First-principles data

HSEsol predicts that a neutral Hf vacancy defect in hafnium titanate (HfTiO$_{4}$) in Pc, no. 7 (24-site supercell) has a computed widest band gap in the vicinity of the Fermi level of 1.724 eV, a computed energy gap between occupied and unoccupied states of 1.056 eV, a M$_{tot}$ per cell of 4 μB and a maximum site-projected spin moment of 0.678 μB. Measurements on HfTiO4 (orthorhombic, Pbcn) find an optical gap of 3.42 eV (film, annealed, indirect allowed transition, XPS Hf:Ti 0.38:0.62, optical absorption).

PBEsol gives the (010) surface of Pd5PtGe3 in Amm2 (11.5 Å film) a DOS within ~0.2 eV of E$_{F}$ of 0.297 states/eV per atom.

PBE predicts that CuAg$_{3}$O$_{2}$ in R$\bar{3}$m, no. 166 has a crystal density of 6.738 g/cc, a mean nearest-neighbour distance of 1.967 Å, a unit-cell parameter a of 6.987 Å, a c-axis length of 7.330 Å, an average distance from Cu to its 2 nearest neighbors of 1.825 Å and an average distance from Ag to its 2 nearest neighbors of 2.109 Å.

PBE predicts that Ti-site Hf (next to 3 C and 3 N) in Ti$_{3}$CN$_{2}$ in P$\bar{3}$m1, no. 164 (1 out of 12) has a DOS within ~0.4 eV of E$_{F}$ of 0.363 states/eV per atom.

PBEsol+D3 predicts that Cd-site In in a sheet of cadmium dichloride (CdCl$_{2}$) (25% In substitution) (remark: doubtful: the moment doesn't fit the electron count, so bands are partly filled on this k-mesh) has a computed widest band gap in the vicinity of the Fermi level of 2.317 eV and a computed energy gap between occupied and unoccupied states of 0.000 eV.

PBE predicts that a (0001)-oriented surface of metallic silver (Ag) in R$\bar{3}$m, no. 166 (14.0-Å-thick slab) (remark: doubtful: it includes the strain energy of another functional's geometry) has a surface energy of 0.7 J m-2. Experiment gives Ag (Fm-3m) a mean surface energy of 1.14 J/m² (crystal-vapor).

PBE gives S substituting for Se (site 3 of 4) in HfSn3Se8 in P2/m (1 in 16) a DOS within ~0.4 eV of E$_{F}$ of 0.140 states/eV per atom.

TASK gives Ba$_{2}$CaMoO$_{6}$ in Fm$\bar{3}$m, no. 225 (remark: doubtful) a hole effective mass (harmonic mean over directions) of 1.846 m0.